First-principles data

We ran RPBE//rev-vdW-DF2 on Al(N(CH₃)₂)2Br* → Al(N(CH₃)₂)2* + Br* on the Al/Sc-terminated Al₃Sc(111) surface and found that its energy barrier for the surface reaction from the adsorbed initial state is 0.18 eV and its transition-state energy relative to the gas-phase reactant is -0.39 eV.